Calculated properties

At the GGA-PBEsol level, a substitutional phosphorus impurity at the selenium site in 2H-tungsten diselenide (P63/mmc, No. 194) (2H structure, cell fixed at measured values, net charge -1, local symmetry C_3v) shows a mean P–W distance (defect P to 3 W neighbours) of 2.442 Å.